{"compound": "rock-salt MgO(100)/SiC(100) (F-43m) interface, lattice match 2", "method": "r2SCAN+rVV10", "shortest distance across the interface [angstrom]": 1.75}